PBEsol predicts that PtCoAl2 in Fm-3m has an E_f of -0.75 eV per atom.